LaNb7O12 (#14) by r2SCAN → net spin moment 0.00 μB/atom
Ni21Pb2P6 (Fm-3m), no spin by r2SCAN → E_form -0.35 eV per atom
Na2Hf3Te6 (#12), (10-1) slab by r2SCAN+rVV10 → surface formation energy 0.39 J/m2
tin(II) sulfate (#2) by r2SCAN+rVV10 → shear modulus 14 GPa, Young's modulus 37 GPa
tetragonal tungstic oxide (#129) by r2SCAN → weighted surface energy of the Wulff shape 0.48 J/m2, surface area fraction of the dominant form on the equilibrium crystal shape 81 %, degree of flatness of the equilibrium particle shape 1.932, equilibrium crystal shape (ECS) elongation 1, ECS sphericity 0.83, 5 nm particle formation energy -2.243 eV per atom
MgCu4In (#216), (100) slab by PET-MAD, on structures that it relaxed and DFT didn't (remark: on (100), O next to Mg, H to Cu and Mg) → ΔE‡(H2O* dissociation, MLIP//MLIP) 0.76 eV, H2O dissociation TS energy from a machine-learning potential on structures it optimized -0.20 eV
BaPt (P63/mmc), neutral Ba vacancy by r2SCAN → total magnetic moment difference (cell with one vacancy minus perfect cell) 0.00 μB
Hf5CuSb3 (#193) by r2SCAN → E_form -0.55 eV per atom
Tl2Ag2TiS4 (#132) by r2SCAN+rVV10 → calculated density 5.98 g/cc, E_hull (compound itself excluded from the hull) -14 meV per atom, cohesion energy 3.86 eV per atom
LaScSe3 (Pnma) by HSEsol → net spin moment 0.00 μB/atom
calcite calcium carbonate, (10-14) slab by r2SCAN+rVV10 → ionization potential (IP) 6.05 eV
Pb23CoSn8Te32 (#8) by r2SCAN+rVV10 → net spin moment 0.00 μB/atom
Y2FeSbO7 (#74) by r2SCAN → shear modulus 101 GPa, Young's modulus 256 GPa
La2MgO2Se2 (#115) by HSE06 → volume 21.8 Å3/atom
Zr36F (#187), no spin by r2SCAN → volume 23.1 Å3/atom
Mn2Fe5Al (#166), (01-18) slab by r2SCAN → surface formation energy 2.00 J/m2